K$_{2}$LiBO$_{3}$ in No. 5, hole transport / r2SCAN+SOC (remark: The holes are so heavy that they may hop rather than move in bands, which the calculation assumes) / Seebeck coefficient at 300 K (doping 1e+18 per cm³): 796 μV/K / Seebeck coefficient at 300 K (doping 1e+19 per cm³): 597 μV/K / Seebeck coefficient at 300 K (doping 1e+20 per cm³): 398 μV/K / Seebeck coefficient at 300 K (doping 1e+21 per cm³): 196 μV/K
CsDyS$_{2}$ in No. 194, electrons as charge carriers / DFT-HSE06 / Seebeck coefficient at 300 K (doping 1e+18 per cm³): -511 μV/K / Seebeck coefficient at 300 K (doping 1e+19 per cm³): -315 μV/K / Seebeck coefficient at 300 K (doping 1e+20 per cm³): -138 μV/K / Seebeck coefficient at 300 K (doping 1e+21 per cm³): -32 μV/K
trigonal lithium potassium sulphate, hole transport / r2SCAN+SOC / Seebeck coefficient at 300 K (doping 1e+18 per cm³): 762 μV/K / Seebeck coefficient at 300 K (doping 1e+19 per cm³): 564 μV/K / Seebeck coefficient at 300 K (doping 1e+20 per cm³): 367 μV/K / Seebeck coefficient at 300 K (doping 1e+21 per cm³): 181 μV/K
CaB6 in Pm-3m, electrons / HSE06+SOC / Seebeck coefficient at 300 K (doping 1e+18 per cm³): -425 μV/K / Seebeck coefficient at 300 K (doping 1e+19 per cm³): -233 μV/K / Seebeck coefficient at 300 K (doping 1e+20 per cm³): -79 μV/K
Ba$_{4}$ZrN$_{4}$ in No. 2, hole transport / r2SCAN+SOC (remark: The undoped crystal's own electrons and holes change the coefficient by 10 μV/K or more up to 10¹⁸ per cm³ at 900 K, and the second set's often at heavier doping and lower temperature too. Those values hang on the gap, and on giving electrons and holes the same relaxation time. r2SCAN usually makes a gap too narrow. HSE06 gives these bands a gap of 1.84 eV) / Seebeck coefficient at 300 K (doping 1e+18 per cm³): 548 μV/K / Seebeck coefficient at 300 K (doping 1e+19 per cm³): 351 μV/K / Seebeck coefficient at 300 K (doping 1e+20 per cm³): 171 μV/K / Seebeck coefficient at 300 K (doping 1e+21 per cm³): 60 μV/K
MgZnSe$_{2}$ in No. 156, hole transport / r2SCAN+SOC / Seebeck coefficient at 300 K (doping 1e+18 per cm³): 515 μV/K / Seebeck coefficient at 300 K (doping 1e+19 per cm³): 323 μV/K / Seebeck coefficient at 300 K (doping 1e+20 per cm³): 163 μV/K / Seebeck coefficient at 300 K (doping 1e+21 per cm³): 49 μV/K
CaGa$_{2}$Se$_{2}$S$_{2}$ in No. 66, electrons as charge carriers / HSE06+SOC / Seebeck coefficient at 300 K (doping 1e+18 per cm³): -431 μV/K / Seebeck coefficient at 300 K (doping 1e+19 per cm³): -250 μV/K / Seebeck coefficient at 300 K (doping 1e+20 per cm³): -124 μV/K / Seebeck coefficient at 300 K (doping 1e+21 per cm³): -38 μV/K
octalithium silicate in No. 185, hole transport / r2SCAN+SOC (remark: The holes are so heavy that they may hop rather than move in bands, which the calculation assumes) / Seebeck coefficient at 300 K (doping 1e+18 per cm³): 795 μV/K / Seebeck coefficient at 300 K (doping 1e+19 per cm³): 597 μV/K / Seebeck coefficient at 300 K (doping 1e+20 per cm³): 399 μV/K / Seebeck coefficient at 300 K (doping 1e+21 per cm³): 207 μV/K
rock-salt lanthanum antimonide in No. 225, electrons as charge carriers / HSE06+SOC / Seebeck coefficient at 300 K (doping 1e+18 per cm³): -11 μV/K / Seebeck coefficient at 300 K (doping 1e+19 per cm³): -11 μV/K / Seebeck coefficient at 300 K (doping 1e+20 per cm³): -13 μV/K / Seebeck coefficient at 300 K (doping 1e+21 per cm³): -17 μV/K
GaAl$_{7}$O$_{12}$ in No. 148, hole transport / r2SCAN+SOC / Seebeck coefficient at 300 K (doping 1e+18 per cm³): 745 μV/K / Seebeck coefficient at 300 K (doping 1e+19 per cm³): 547 μV/K / Seebeck coefficient at 300 K (doping 1e+20 per cm³): 349 μV/K / Seebeck coefficient at 300 K (doping 1e+21 per cm³): 155 μV/K
α-molybdenum disilicide in No. 139, electrons as charge carriers / HSE06+SOC / Seebeck coefficient at 300 K (doping 1e+18 per cm³): 2 μV/K / Seebeck coefficient at 300 K (doping 1e+19 per cm³): 2 μV/K / Seebeck coefficient at 300 K (doping 1e+20 per cm³): 2 μV/K / Seebeck coefficient at 300 K (doping 1e+21 per cm³): 0 μV/K
SrMg(SO$_{4}$)$_{2}$ in No. 148, electrons as charge carriers / r2SCAN+SOC / Seebeck coefficient at 300 K (doping 1e+18 per cm³): -402 μV/K / Seebeck coefficient at 300 K (doping 1e+19 per cm³): -211 μV/K / Seebeck coefficient at 300 K (doping 1e+20 per cm³): -66 μV/K
molybdic oxide in No. 161, hole transport / r2SCAN+SOC / Seebeck coefficient at 300 K (doping 1e+18 per cm³): 794 μV/K / Seebeck coefficient at 300 K (doping 1e+19 per cm³): 596 μV/K / Seebeck coefficient at 300 K (doping 1e+20 per cm³): 400 μV/K / Seebeck coefficient at 300 K (doping 1e+21 per cm³): 212 μV/K
orthorhombic barium plumbate, hole transport / r2SCAN+SOC (remark: The undoped crystal's own electrons and holes change the coefficient by 10 μV/K or more up to 10¹⁸ per cm³ at 300 K, up to 10²⁰ at 600 K and up to 10²⁰ at 900 K, and the second set's often at heavier doping and lower temperature too. Those values, of which some even have their sign reversed, hang on the gap, and on giving electrons and holes the same relaxation time. r2SCAN usually makes a gap too narrow. HSE06 gives these bands a gap of 0.49 eV) / Seebeck coefficient at 300 K (doping 1e+18 per cm³): 558 μV/K / Seebeck coefficient at 300 K (doping 1e+19 per cm³): 420 μV/K / Seebeck coefficient at 300 K (doping 1e+20 per cm³): 232 μV/K / Seebeck coefficient at 300 K (doping 1e+21 per cm³): 102 μV/K
pentahydrite (MgSO$_{4}$·5H$_{2}$O), electrons as charge carriers / HSE06+SOC / Seebeck coefficient at 300 K (doping 1e+18 per cm³): -407 μV/K / Seebeck coefficient at 300 K (doping 1e+19 per cm³): -216 μV/K / Seebeck coefficient at 300 K (doping 1e+20 per cm³): -70 μV/K
TaBO4 in I41/amd, holes / r2SCAN+SOC / Seebeck coefficient at 300 K (doping 1e+18 per cm³): 635 μV/K / Seebeck coefficient at 300 K (doping 1e+19 per cm³): 437 μV/K / Seebeck coefficient at 300 K (doping 1e+20 per cm³): 242 μV/K / Seebeck coefficient at 300 K (doping 1e+21 per cm³): 77 μV/K